## NaVMoO₆ (P3, no. 143)
r²SCAN results
energy relative to the most stable decomposition products: 31 meV atom⁻¹

## Ra₄Hg (I4/m, no. 87)
r²SCAN results
energy relative to the most stable decomposition products: 30 meV atom⁻¹
N(E_F): 1.33 per eV per atom